the gas-phase dissociative ionization e⁻ + SnH3(NiPr2) → SnH3⁺ + NiPr2 + 2 e⁻; ωB97M-V//ωB97X-D3(BJ) (remark: not checked against measurements); thermochemical threshold energy at 0 K: 10.06 eV